{"formula": "SnSi7", "sg": "R3", "xc": "r²SCAN", "cell volume per atom [Å³ per atom]": 19.8}
{"formula": "monoclinic TiVCo2Si2", "sg": "P2_1/m", "xc": "PET-OMat-S (machine-learned potential)", "ΔH_f [eV per atom]": -0.71}
{"formula": "tetragonal Ba2YBiO6", "sg": "P4/mmm", "xc": "GGA-PBEsol", "remark": "doubtful", "theoretical minimum direct band gap [eV]": 0.432}
{"formula": "tetragonal Sr2FeSb2O6", "sg": "I4/mmm", "xc": "PBE+U", "theoretical k-mesh bandgap (can be wider than the actual bandgap, values under 0.1 eV given as 0) [eV]": 0.00}
{"formula": "trigonal Cd5HgZn2Se8", "sg": "P3m1", "xc": "Stillinger-Weber (force field)", "bulk modulus B_0 [GPa]": 57}
{"formula": "Heusler TiCo2Sn", "sg": "Fm-3m", "xc": "LDA", "remark": "doubtful", "DOS within ~0.2 eV of E_F [states/eV per atom]": 0.885, "electron spin polarization in an energy window around E_F [%]": -10.19}
{"formula": "hexagonal MoSeTe", "sg": "P-6m2", "xc": "LDA", "frequency of the lowest Γ-point optical mode (negative values denote imaginary frequencies) [1/cm]": 29.70}
{"formula": "monoclinic Cd2Zn4S3Te3", "sg": "Cm", "case": "(001)-plane biaxial strain: +1%", "xc": "GGA-PBE", "cell volume per atom [Å³ per atom]": 26.8}